Computed values

At the DD-RSH-CAM level, a Fe_i center in GaAl7N8 (space group Cm) (atomically ordered alloy) (remark: a lower state may be missing; less sure for a partly filled d or f shell; a charge may not be stable; this method missed its lab check) shows a (0/2−) level relative to the valence band maximum of 5.83 eV and a (0/2−) level's depth below the conduction band minimum of 0.16 eV. At the transition-state theory with Eckart tunneling on r2SCAN-D4//ωB97X-D3(BJ) level, the gas-phase protolysis Ir(EtCp)(cod) + CH3OH → Ir(CH3O)(cod) + EtCpH (EtCpH: 1-ethylcyclopentadiene, cod: 1,5-cyclooctadiene) (remark: the same calculation in ωB97M-V missed its lab check on rates; in ωB97M-V at 300 °C it's limited by the products' separation, so only an upper bound; part of the path wasn't followed, so the barrier may be higher) shows a log₁₀ of the second-order rate constant (cm³ molecule⁻¹ s⁻¹) in the infinite-pressure limit at 100 °C of -31.3, a log₁₀ of the second-order rate constant (cm³ molecule⁻¹ s⁻¹) in the infinite-pressure limit at 200 °C of -26.2, a log₁₀ of the second-order rate constant (cm³ molecule⁻¹ s⁻¹) in the infinite-pressure limit at 300 °C of -22.9 and a log₁₀ of the second-order rate constant (cm³ molecule⁻¹ s⁻¹) in the infinite-pressure limit at 400 °C of -21.0. According to HSE06-D3(BJ)//r2SCAN+rVV10, the reaction GeH4(g) → GeH3* + H* (dissociative adsorption) at the two atoms of one dimer (bare Ge and bare Ge) on otherwise H-covered Si(001) with a (2×1) reconstruction (surface cell area 2.36 nm²) (remark: not checked against measurements) has an adsorption energy of the reactant before it reacts (negative values mean binding) of -0.43 eV and a reaction energy with the separated reactants as the zero of energy, to the product of -2.05 eV. At the transition-state theory on rev-vdW-DF2//r2SCAN+rVV10 level, the reaction [C6H6N]* + MoCl5 → Cl* + [C6H6N]MoCl4 at a full inhibitor layer of aniline (bound by aniline + OH* → C6H6N* + H2O; 4.2 per nm²), less one molecule per cell, on Cu2O(100) with 5.6 bridging OH per nm² (a model of copper's native oxide) (1.43 nm² cell, gas at 10 Pa) (remark: not checked against measurements; a structure isn't fully relaxed; from a constrained structure, not a true saddle; the adsorbed precursor is ionized, so this holds only at about one per cell; with estimated vibrations) shows a log10 of the site-normalized net reaction rate in s⁻¹ at 250 °C, with competing channels neglected of -3.3, a log10 of the site-normalized net reaction rate in s⁻¹ at 400 °C, with competing channels neglected of -2.4 and a log10 of the site-normalized net reaction rate in s⁻¹ at 550 °C, with competing channels neglected of -2.0.